| formula | space group | case | method | remark | energy of formation [eV/atom] |
|---|---|---|---|---|---|
| trirutile VTa$_{2}$O$_{6}$ | - | - | PBEsol | not the ground state | -2.7 |
| C$_{6}$H$_{12}$Cl$_{2}$HgN$_{4}$O$_{3}$ | P-1, no. 2 | - | r2SCAN+rVV10 | - | -0.5 |
| NaZn2AlSe4 | Ama2 | - | LDA | doubtful: it includes the strain energy of another functional's geometry | -0.7 |
| Ga$_{3}$B$_{5}$N$_{5}$As$_{3}$ | P3m1, no. 156 | - | rev-vdW-DF2 | - | 0.2 |
| CoHfGe$_{2}$ | P4/nmm, no. 129 | - | vdW-DF2 | - | -0.3 |
| CoB2PbO6 | R-3 | - | r2SCAN | - | -1.9 |
| LaAu2SbAs | P4/nmm | - | r2SCAN | - | -0.6 |
| Sn$_{6}$PdCa | P4/mmm, no. 123 | - | HSE06 | doubtful: it includes the strain energy of another functional's geometry | -0.2 |
| B$_{5}$AlP$_{5}$As | P3m1, no. 156 | - | PBEsol | - | -0.2 |
| Zn$_{4}$Hg$_{3}$Te$_{7}$ | R3m, no. 160 | R3m order with 29% unlike pairs | PBEsol | - | -0.3 |
| AuLi$_{3}$Cl$_{4}$ | R3m, no. 160 | - | PBEsol | - | -1.3 |
| HfMg$_{2}$GeO$_{6}$ | R3, no. 146 | R3 order with 54% unlike pairs | AM05 | doubtful: it includes the strain energy of another functional's geometry | -2.6 |
| NiCo$_{2}$Cu | I-4m2, no. 119 | - | LDA | - | 0.1 |
| Ni$_{5}$PtCoMn$_{3}$ | Pm, no. 6 | - | PBEsol | - | 0.0 |
| Pd$_{3}$PtGe$_{4}$ | Pm, no. 6 | - | PET-MAD-S 1.6 (machine-learned potential) | - | -0.4 |
| Ca2N2I | C2/c | - | PET-MAD-S 1.6 (machine-learned potential) | - | -1.2 |
| Al$_{3}$InP$_{3}$As | P3m1, no. 156 | - | r2SCAN+D3(BJ) | - | -0.6 |
| AlGaAu$_{2}$Y | P4/nmm, no. 129 | - | MS-B86bl | - | -0.8 |
| SnGeSe$_{2}$ | R-3m, no. 166 | - | PET-OMAD-S (machine-learned potential) | - | -0.3 |
| Re$_{3}$Si$_{2}$Te$_{6}$ | P-31c, no. 163 | - | MS0 | doubtful: it includes the strain energy of another functional's geometry | 0.4 |
| Cd$_{6}$K$_{3}$Rb$_{3}$AsP$_{5}$ | P31m, no. 157 | - | MS0 | doubtful: it includes the strain energy of another functional's geometry | -0.4 |
| Rh$_{2}$Rb$_{3}$CsSb$_{4}$ | Amm2, no. 38 | - | PBEsol | - | -0.3 |
| Rh$_{2}$La$_{2}$MgLiSi$_{4}$ | C222, no. 21 | - | PBEsol | - | -0.8 |
| Ag$_{2}$LaGeSb | P4/nmm, no. 129 | - | r2SCAN | - | -0.5 |